r²SCAN+rVV10 predicts that potassium platinum sulfide (K2PtS2) [Immm, orthorhombic] has a bulk modulus K of 43 GPa.
PBE predicts that the Ti-Nb-Sn compound Ti3Nb3Sn2 [R32, rhombohedral] has a bulk modulus K of 135 GPa.
r²SCAN+rVV10 predicts that BOCl [Pca21, orthorhombic] (spin polarisation off) has a bulk modulus K of 60 GPa.
r²SCAN gives lithium tetrahydrogallate (LiGaH4) [I-4, tetragonal] a bulk modulus K of 6 GPa.
r²SCAN+rVV10 predicts that KPbPS4 [Pnma, orthorhombic] has a bulk modulus K of 24 GPa.
r²SCAN gives LuScS3 [Fddd] (no spin) a bulk modulus K of 59 GPa.
r²SCAN+rVV10 gives the Ba-Hg-Bi compound Ba2HgBi6 [Fm-3m, cubic] a bulk modulus K of 43 GPa.
r²SCAN gives CsCl-type CaTl [Pm-3m, cubic] a bulk modulus K of 37 GPa.
r²SCAN predicts that zirconium nitride (Zr2N) [P42/mnm, tetragonal] has a bulk modulus K of 184 GPa.
r²SCAN predicts that the Sc-Cu-Al compound ScCu2Al [Fm-3m, cubic] has a bulk modulus K of 119 GPa.
r²SCAN+rVV10 predicts that RbZn2(BO3)Cl2 [R32, rhombohedral] has a bulk modulus K of 36 GPa.
r²SCAN gives lithium cadmium nitride (Li4CdN2) [Immm, orthorhombic] a bulk modulus K of 46 GPa.
r²SCAN predicts that the Gd-Mn-Au compound Gd2MnAu2 [Immm, orthorhombic] has a bulk modulus K of 83 GPa.
r²SCAN predicts that ordered ThGe0.5Si0.5 [Cm, monoclinic] has a bulk modulus K of 93 GPa.
PBE gives gadolinium osmium boride (GdOsB2) [Pnma, orthorhombic] a bulk modulus K of 200 GPa.
r²SCAN gives lithium beryllium nitride (LiBeN) [P21/c, monoclinic] a bulk modulus K of 99 GPa.